DFT results

PBEsol predicts that a substitutional silicon impurity at the gallium site in GaBP<sub>2</sub> (#156) (1 in 9) has a substitution energy E<sub>sub</sub> of 0.59 eV. rev-vdW-DF2 predicts that a substitutional gallium impurity at the silicon site (next to 1 Mo, 3 Nb, 9 Si and 1 Ti) in TiNb<sub>2</sub>MoSi<sub>8</sub> (#21) (1 in 16) (remark: doubtful: it includes the strain energy of another functional's geometry) has a substitution energy E<sub>sub</sub> of 0.20 eV. PBE+rVV10L predicts that a substitutional bismuth impurity at the molybdenum site in ordered W<sub>0.5</sub>Mo<sub>0.5</sub>Se<sub>2</sub> (#2) (1 in 4) (remark: doubtful: it includes the strain energy of another functional's geometry) has a substitution energy E<sub>sub</sub> of 5.17 eV. r2SCAN predicts that a substitutional iodine impurity at the sulfur site in TaSnS<sub>2</sub> (#194) (1 in 16) (remark: doubtful) has a substitution energy E<sub>sub</sub> of 1.82 eV. MACE-MPA-0+D3(BJ) (machine-learned potential) predicts that a substitutional chlorine impurity at the selenium site in 2H-WSSe (1 in 8) has a substitution energy E<sub>sub</sub> of 0.16 eV. PBE gives a substitutional chlorine impurity at the sulfur site in Hf<sub>2</sub>S (#194) (1 in 8) a substitution energy E<sub>sub</sub> of 1.79 eV. PET-OMAD-S (machine-learned potential) predicts that a substitutional antimony impurity at the silicon site in ordered Ge<sub>0.75</sub>Si<sub>0.25</sub> (#186) (1 in 8) has a substitution energy E<sub>sub</sub> of 0.65 eV. r2SCAN+D3(BJ) gives Sb substituting for As in lautite (CuAsS) (Pnma) (1 in 8) (remark: doubtful: it includes the strain energy of another functional's geometry) a substitution energy E<sub>sub</sub> of 0.14 eV. PBEsol gives a substitutional lead impurity at the indium site in Sc<sub>3</sub>InGa<sub>2</sub>N<sub>6</sub> (#8) (1 in 4) a substitution energy E<sub>sub</sub> of 2.72 eV. r2SCAN+D3(BJ) gives Bi substituting for Te in InGaSeTe (R3m) (1 in 7) a substitution energy E<sub>sub</sub> of 1.46 eV. r2SCAN gives a substitutional tellurium impurity at the iodine site in SbSI (#62) (1 in 8) (remark: doubtful: it includes the strain energy of another functional's geometry) a substitution energy E<sub>sub</sub> of 1.60 eV. MACE-MPA-0 (machine-learned potential) predicts that O substituting for N (next to 3 Si) in Ge3Si3N8 (R3) (1 in 16) has a substitution energy E<sub>sub</sub> of -2.02 eV.